Within r2SCAN+rVV10, Ir(001)/lithiophosphate-type Li3PO4(010) is found to have an equilibrium interface separation d_eq of 2.24 Å.
Bi(0001)/sinoite-type Si2N2O(110) was studied in r2SCAN+rVV10, where its equilibrium interface separation d_eq equals 2.08 Å.
Within r2SCAN+rVV10, Sn(100)/thortveitite-type Y2Si2O7(111) is found to have an equilibrium interface separation d_eq of 2.37 Å.
Within r2SCAN+rVV10, TiN(001) on Ga2O3(11−20) (corundum structure) is found to have an equilibrium interface separation d_eq of 2.08 Å.
Pt(001)/MnP-type PtSi(011) was studied in r2SCAN+rVV10, where its equilibrium interface separation d_eq equals 1.37 Å.
Within r2SCAN+rVV10, Mo(110)/Ga2O3(010) (β-gallia type) (remark: the interface didn't stay intact) is found to have an equilibrium interface separation d_eq of 1.21 Å.
Within r2SCAN+rVV10, Pd(001)/wolframite-type InTaO4(010) is found to have an equilibrium interface separation d_eq of 1.97 Å.
TiN(001)/rock salt-type ZrC(110) was studied in r2SCAN+rVV10, where its equilibrium interface separation d_eq equals 2.06 Å.
Within r2SCAN+rVV10, Cr(110)/Si3N4(10−10) (α-silicon nitride type) is found to have an equilibrium interface separation d_eq of 1.73 Å.
Within r2SCAN+rVV10, Ir(111)/A-type sesquioxide-type La2O3(0001) is found to have an equilibrium interface separation d_eq of 2.26 Å.
Within r2SCAN+rVV10, Pd(111)/FeSi-type CoSi(001) is found to have an equilibrium interface separation d_eq of 1.86 Å.
Within r2SCAN+rVV10, Rh(001)/monazite-type LaPO4(010) is found to have an equilibrium interface separation d_eq of 1.96 Å.